Simulation summary

With HSE06, we obtain for a defect pair of Ge replacing Al and Ga replacing Al in wurtzite aluminum nitride [#186] (charge 0, spin 1/2, about Cs symmetry, nucleus: Ge with 4 N at 1.96 to 1.99 Å, part of the defect and with the most spin) (remark: this charge is never the stable one) a quadrupole coupling eQVzz/h of ⁷³Ge of 17.5 MHz, a field-gradient asymmetry η of 0.55, a net spin on the atom (in its Voronoi cell) of 0.276 electrons, a net s spin on the atom (in its PAW sphere) of 0.144 electrons, a net p spin on the atom (in its PAW sphere) of 0.039 electrons and a net d spin on the atom (in its PAW sphere) of 0.013 electrons. With r2SCAN on HSE06 geometries, we obtain for a defect pair of Al replacing Hf and Al replacing Hf in HZO [#7] (polar orthorhombic phase, Hf and Zr in alternate (001) planes, charge -1, spin 1/2, about C1 symmetry, nucleus: O with 1 Al at 1.86 Å, 1 Zr at 2.17 Å and 1 Hf at 2.26 Å, 2.86 Å from the atom with the most spin) (remark: this charge is never the stable one) a quadrupole coupling eQVzz/h of ¹⁷O of 2.24 MHz and a net spin on the atom (in its Voronoi cell) of 0.040 electrons. Calculations on Ag impurity in niobium [#229] with PBEsol on r2SCAN geometries (remark: the same calculation in r2SCAN missed its lab check on differences between solutes) yield an equilibrium activation energy of diffusion by vacancies, from its most stable site of 3.56 eV. With rev-vdW-DF2, we obtain for the reaction Ta(HN(CH3)2)(N(CH3)2)3N* → Ta(N(CH3)2)3N* + HN(CH3)2* on N-terminated ε-TaN(10-11) (remark: this method puts whole depositions too far uphill) a reaction energy (each species adsorbed separately) of -1.60 eV. With r2SCAN, we obtain for a Zn atom (with a share of the trapped electrons; neighbours O at 1.94, 2.12 and 2.13 Å; nearest metal Ga at 2.39 Å; 4.01 Å from the defect) at interstitial H (charge -1; as a hydroxyl; nearest metals Ga at 2.5 Å, Zn at 2.5 Å, Ga at 2.5 Å, Ga at 2.7 Å and Ga at 2.8 Å) in amorphous gallium zinc oxide with an atomic Ga:Zn ratio of 2:1 (remark: not checked against measurements; a learned potential made the glass; metals trap two of the electrons; without the cell's charged background, about 0.2 eV higher per unit of positive charge; with the core hole its sign may differ) an initial-state Zn 1s binding-energy shift (relative to its element's mean in the defect-free film) of 0.82 eV and an initial-state Zn 1s binding-energy shift (relative to the same atom without the defect) of 0.11 eV. Calculations on P on Sb's site at the Sb core of the 90° Shockley partial in GaSb [F-43m] (Burgers vector 1/6⟨112⟩, line along ⟨110⟩, glide plane (111), core structure: glide set, with the double-period reconstruction, one defect per 17.3 Å of line) with HSE06 on r2SCAN geometries (remark: not checked against measurements; an electronic state is unsure) yield a most stable charge state (at the core, Fermi level at mid-gap) of 0.00 e and a most stable charge state (in the bulk, Fermi level at mid-gap) of 0.00 e. With optB86b-vdW on r2SCAN geometries, we obtain for vacancy-mediated Ir diffusion in Ti₂AlN [#194] (on Al's site, paired with a vacancy of Al) (remark: not checked against measurements; activation energies built on it missed their lab check) a migration barrier (within the (001) plane) of 0.84 eV and a top of the highest hop in which the guest moves (above the lowest guest-vacancy pair) of 0.84 eV. Calculations on the reaction Si2H6* → 2 SiH3* on Co/Si-terminated CoSi(100) precovered with 1.9 (Cp) per nm² (1.56 nm² cell) with harmonic transition-state theory on rev-vdW-DF2 (remark: this method missed its lab check on clean surfaces' barriers; it may split as it lands) yield a log10 of the forward rate constant in s⁻¹ (200 °C) of 6.8, a log10 of the forward rate constant in s⁻¹ (300 °C) of 7.8 and a log10 of the forward rate constant in s⁻¹ (400 °C) of 8.5. With HSE06 (partly with r2SCAN force constants) + T-matrix, we obtain for P replacing O in α-alumina (charge -1) (remark: not checked against measurements; the defect's scattering is probably a little low; a charged defect's resonance can depend on the cell's size) a lowest resonant phonon-scattering frequency (sharp or broad, from the scattering phase shifts) of 4.8 THz. With r2SCAN, we obtain for zinc oxide [#186] (wurtzite structure, under a constant hydrostatic tension of 2 GPa, in shear on (0001) along [1-100], other stresses relaxed, stress and strain counted from the hydrostatic state) (remark: on a k-mesh that may miss the band edges) a computed band gap (at 35% shear strain) of 1.01 eV, a computed band gap (at 36.8% shear strain) of 1.03 eV and a computed band gap (at 38.5% shear strain) of 1.05 eV. With ωB97M-V/SMD//B3LYP-D4, we obtain for the second transition state in the aqueous cleavage of the Ge-Ge bond of Ge(OH)2-Ge on an edge of a ten-atom cage cut from germanium and capped with H, as on a (100) face (a cluster model of germanium) by OH⁻ (3 further explicit waters, etchant at 1 mol/L, associative path; at this point: Ge-Ge breaks) a Ge-Ge Wiberg bond order (bond to the leaving group) of 0.26, an intrinsic atomic orbital charge on the central Ge of 1.25 e and an intrinsic atomic orbital charge on the leaving Ge of -0.35 e. With r2SCAN+rVV10, we obtain for the reaction Si-O + H2 → Si-H + H-O of one molecule with one Si-O bond in amorphous SiO_x (x = 1.5) in a supercell of composition Si₄₄O₆₆ (at one 1.62 Å bond picked as typical, with the attacked Si bonded to 3 O and 1 Si, and the leaving O to 2 Si at an angle of 148° to the bond, with the molecule beside it, before it reacts) (remark: the glass is a bond-switching model) a distance from the attacked Si to the leaving O of 1.62 Å, a distance from the attacked Si to the molecule's attacking H of 4.29 Å, a distance from the molecule's attacking H to the transferred H of 0.74 Å and a distance from the leaving O to the transferred H of 3.50 Å.